## LaScNb2O8 (Cm)
GGA-PBEsol results
average nearest-neighbor distance around Nb (CN = 6): 1.993 angstrom

## monoclinic hafnium zirconium niobium selenide (HfZrNb2Se8) (P2/m, #10)
r2SCAN+D3(BJ) results
average nearest-neighbor distance around Nb (CN = 6): 2.616 angstrom